Task: estimate the BLYP result for CaLa₄Ag₅ (P4/mmm, No. 123).
Answer: density of states within about 0.2 eV of the Fermi level 1.026 states/eV per atom

Task: estimate the r2SCAN+rVV10 result for a neutral Ta-on-Co antisite in TaCo2Cu (P4/mmm) (32-atom cell).
Answer: density of states within about 0.4 eV of the Fermi level 0.468 states/eV per atom